Calculated properties

Hg6As3PCl4 (#1) was studied in vdW-DF-C09, where its harmonic mean of the directional hole effective masses equals 0.317 m_0.
Within r2SCAN+D4, Zn3SeTe2 (#9) is found to have a harmonic mean of the directional hole effective masses of 0.248 m_0.
Within TASK, CsKNa2Mg4Bi4 (I4mm) (remark: doubtful) is found to have a harmonic mean of the directional hole effective masses of 0.547 m_0.
Within MS0, YScIn2N4 (#99) is found to have a harmonic mean of the directional hole effective masses of 0.703 m_0.
Within r2SCAN+D3(BJ), BiSb3S2Se2Te2 (#6) (remark: doubtful: the gap is so narrow that the bands may be inverted) is found to have a harmonic mean of the directional hole effective masses of 0.287 m_0.
Within r2SCAN+D3(BJ), CuAsSe2 (#62) is found to have a harmonic mean of the directional hole effective masses of 0.313 m_0.
Within DFT (r2SCAN), GaAlPSb (#8) is found to have a harmonic mean of the directional hole effective masses of 0.256 m_0.
Within r2SCAN+rVV10, CoI3 (#148) is found to have a harmonic mean of the directional hole effective masses of 0.746 m_0.
Within r2SCAN+D3(BJ), Sc2S3 (scandium(III) sulfide) (#164) is found to have a harmonic mean of the directional hole effective masses of 0.878 m_0.
Within hybrid DFT (HSE06), Ca2ZrPbO6 (R3) is found to have a harmonic mean of the directional hole effective masses of 2.292 m_0, a shear modulus (VRH average) of 68.28 GPa, a VRH Young's modulus of 177.0 GPa, an elastic stiffness coefficient c11 of 261.4 GPa, an elastic stiffness coefficient c12 of 121.2 GPa and an elastic stiffness coefficient c13 of 93.09 GPa.
Within DFT-PBEsol, Ta2RuNiSn2 (I-42d) is found to have a harmonic mean of the directional hole effective masses of 0.548 m_0, a shear modulus (VRH average) of 77.92 GPa, a VRH Young's modulus of 203.4 GPa, an elastic stiffness coefficient c11 of 281.0 GPa, an elastic stiffness coefficient c12 of 122.7 GPa and an elastic stiffness coefficient c13 of 120.8 GPa.
Within TASK, Fr2Se3 (#36) is found to have a harmonic mean of the directional hole effective masses of 4.057 m_0.